Computed values

At the r2SCAN meta-GGA level, ruthenium monoboride (P6̄m2, No. 187) shows a rms displacement at 298 K (Ru, c) of 0.042 Å, a rms displacement at 298 K (Ru, perpendicular to c) of 0.045 Å, a rms displacement at 298 K (B, c) of 0.062 Å and a rms displacement at 298 K (B, perpendicular to c) of 0.067 Å.

According to r2SCAN meta-GGA, K₂C₂O₄·H₂O (C2/c, No. 15) has a rms displacement at 298 K (C, a) of 0.147 Å, a rms displacement at 298 K (C, b) of 0.130 Å, a rms displacement at 298 K (C, c) of 0.123 Å, a rms displacement at 298 K (O, a) of 0.180 Å, a rms displacement at 298 K (O, b) of 0.152 Å and a rms displacement at 298 K (O, c) of 0.155 Å.

According to r2SCAN meta-GGA, Sr3AgSbO6 (R-3c) has a rms displacement at 298 K (Ag, c) of 0.069 Å, a rms displacement at 298 K (Ag, perpendicular to c) of 0.153 Å, a rms displacement at 298 K (Sr, c) of 0.082 Å, a rms displacement at 298 K (Sr, perpendicular to c) of 0.083 Å, a rms displacement at 298 K (Sb, c) of 0.059 Å and a rms displacement at 298 K (Sb, perpendicular to c) of 0.061 Å.

According to r2SCAN meta-GGA, BiScO₄ (bismuth scandium oxide) (P2/c, No. 13) has a rms displacement at 298 K (Bi, a) of 0.061 Å, a rms displacement at 298 K (Bi, b) of 0.060 Å, a rms displacement at 298 K (Bi, c) of 0.057 Å, a rms displacement at 298 K (Sc, a) of 0.067 Å, a rms displacement at 298 K (Sc, b) of 0.071 Å and a rms displacement at 298 K (Sc, c) of 0.066 Å.

At the r2SCAN meta-GGA level, HgCd3O4 (Pmn21) shows a rms displacement at 298 K (Hg, a) of 0.152 Å, a rms displacement at 298 K (Hg, b) of 0.152 Å, a rms displacement at 298 K (Hg, c) of 0.135 Å, a rms displacement at 298 K (Cd, a) of 0.121 Å, a rms displacement at 298 K (Cd, b) of 0.122 Å and a rms displacement at 298 K (Cd, c) of 0.133 Å.

At the r2SCAN meta-GGA level, Hf₃BN₂ (Immm, No. 71) shows a rms displacement at 298 K (N, a) of 0.062 Å, a rms displacement at 298 K (N, b) of 0.060 Å and a rms displacement at 298 K (N, c) of 0.060 Å.

According to r2SCAN meta-GGA, CaTiTeO₆ (P312, No. 149) has a rms displacement at 298 K (O, c) of 0.088 Å and a rms displacement at 298 K (O, perpendicular to c) of 0.084 Å.

At the r2SCAN+rVV10 level, InSiS₃ (P3̄1m, No. 162) shows a rms displacement at 298 K (In, c) of 0.155 Å, a rms displacement at 298 K (In, perpendicular to c) of 0.092 Å, a rms displacement at 298 K (Si, c) of 0.127 Å, a rms displacement at 298 K (Si, perpendicular to c) of 0.085 Å, a rms displacement at 298 K (S, c) of 0.134 Å and a rms displacement at 298 K (S, perpendicular to c) of 0.095 Å.

According to r2SCAN meta-GGA, CoMn₂Ti₂S₈ (cobalt manganese titanium sulfide) (C2/m, No. 12) has a rms displacement at 298 K (Ti, a) of 0.110 Å, a rms displacement at 298 K (Ti, b) of 0.110 Å, a rms displacement at 298 K (Ti, c) of 0.104 Å, a rms displacement at 298 K (S, a) of 0.092 Å, a rms displacement at 298 K (S, b) of 0.086 Å and a rms displacement at 298 K (S, c) of 0.088 Å.

According to r2SCAN+rVV10, Eu2PI (R-3m) has a rms displacement at 298 K (Eu, c) of 0.101 Å, a rms displacement at 298 K (Eu, perpendicular to c) of 0.101 Å, a rms displacement at 298 K (P, c) of 0.109 Å, a rms displacement at 298 K (P, perpendicular to c) of 0.095 Å, a rms displacement at 298 K (I, c) of 0.105 Å and a rms displacement at 298 K (I, perpendicular to c) of 0.116 Å.

At the r2SCAN+rVV10 level, HfS3 (P21/m) shows a rms displacement at 298 K (Hf, a) of 0.082 Å, a rms displacement at 298 K (Hf, b) of 0.064 Å, a rms displacement at 298 K (Hf, c) of 0.083 Å, a rms displacement at 298 K (S, a) of 0.091 Å, a rms displacement at 298 K (S, b) of 0.093 Å and a rms displacement at 298 K (S, c) of 0.098 Å.

According to r2SCAN+U, ZnNi₄O₅ (zinc nickel oxide) (C2/m, No. 12) has a rms displacement at 298 K (O, a) of 0.070 Å, a rms displacement at 298 K (O, b) of 0.070 Å and a rms displacement at 298 K (O, c) of 0.070 Å.

At the r2SCAN meta-GGA level, Ba(OCN)I (Pnma, No. 62) shows a rms displacement at 298 K (Ba, a) of 0.119 Å, a rms displacement at 298 K (Ba, b) of 0.114 Å, a rms displacement at 298 K (Ba, c) of 0.121 Å, a rms displacement at 298 K (C, a) of 0.126 Å, a rms displacement at 298 K (C, b) of 0.130 Å and a rms displacement at 298 K (C, c) of 0.118 Å.

According to r2SCAN meta-GGA, BaCuScSe3 (Cmcm) has a rms displacement at 298 K (Sc, a) of 0.095 Å, a rms displacement at 298 K (Sc, b) of 0.100 Å, a rms displacement at 298 K (Sc, c) of 0.092 Å, a rms displacement at 298 K (Se, a) of 0.091 Å, a rms displacement at 298 K (Se, b) of 0.094 Å and a rms displacement at 298 K (Se, c) of 0.090 Å.

According to r2SCAN meta-GGA, KNaReH₉ (potassium sodium rhenium hydride) (Pnma, No. 62) has a rms displacement at 298 K (Re, a) of 0.109 Å, a rms displacement at 298 K (Re, b) of 0.108 Å, a rms displacement at 298 K (Re, c) of 0.111 Å, a rms displacement at 298 K (H, a) of 0.198 Å, a rms displacement at 298 K (H, b) of 0.189 Å and a rms displacement at 298 K (H, c) of 0.203 Å.

According to r2SCAN meta-GGA, MoMn₂P₁₂ (molybdenum manganese phosphide) (C2/c, No. 15) has a rms displacement at 298 K (P, a) of 0.061 Å, a rms displacement at 298 K (P, b) of 0.060 Å and a rms displacement at 298 K (P, c) of 0.060 Å.

According to r2SCAN meta-GGA, BaRuTeO₆ (P312, No. 149) has a rms displacement at 298 K (Ba, c) of 0.079 Å, a rms displacement at 298 K (Ba, perpendicular to c) of 0.104 Å, a rms displacement at 298 K (Ru, c) of 0.080 Å, a rms displacement at 298 K (Ru, perpendicular to c) of 0.066 Å, a rms displacement at 298 K (Te, c) of 0.081 Å and a rms displacement at 298 K (Te, perpendicular to c) of 0.065 Å.

According to r2SCAN+rVV10, ZnC₆H₂O₄N₂·2H₂O (P1̄, No. 2) has a rms displacement at 298 K (H, a) of 0.174 Å, a rms displacement at 298 K (H, b) of 0.163 Å and a rms displacement at 298 K (H, c) of 0.162 Å.

At the r2SCAN+rVV10 level, As₂SeS₂ (P2₁/c, No. 14) shows a rms displacement at 298 K (As, a) of 0.136 Å, a rms displacement at 298 K (As, b) of 0.125 Å, a rms displacement at 298 K (As, c) of 0.111 Å, a rms displacement at 298 K (Se, a) of 0.145 Å, a rms displacement at 298 K (Se, b) of 0.116 Å and a rms displacement at 298 K (Se, c) of 0.119 Å.

According to r2SCAN meta-GGA, beta-LaSc3(BO3)4 (R32) has a rms displacement at 298 K (O, c) of 0.115 Å and a rms displacement at 298 K (O, perpendicular to c) of 0.097 Å.

According to r2SCAN+U, Sr₄Mn₃O₁₀ (strontium manganese oxide) (Cmce, No. 64) has a rms displacement at 298 K (O, a) of 0.092 Å, a rms displacement at 298 K (O, b) of 0.086 Å and a rms displacement at 298 K (O, c) of 0.094 Å.

At the r2SCAN+rVV10 level, SrCaZnSbAs (Cmc21) shows a rms displacement at 298 K (As, a) of 0.083 Å, a rms displacement at 298 K (As, b) of 0.093 Å and a rms displacement at 298 K (As, c) of 0.087 Å.

At the r2SCAN meta-GGA level, MgZnPdF6 (P-31c) shows a rms displacement at 298 K (F, c) of 0.109 Å and a rms displacement at 298 K (F, perpendicular to c) of 0.099 Å.

According to r2SCAN meta-GGA, InGeSbO₆ (P4₂nm, No. 102) has a rms displacement at 298 K (In, c) of 0.050 Å, a rms displacement at 298 K (In, perpendicular to c) of 0.064 Å, a rms displacement at 298 K (Ge, c) of 0.049 Å, a rms displacement at 298 K (Ge, perpendicular to c) of 0.057 Å, a rms displacement at 298 K (Sb, c) of 0.045 Å and a rms displacement at 298 K (Sb, perpendicular to c) of 0.052 Å.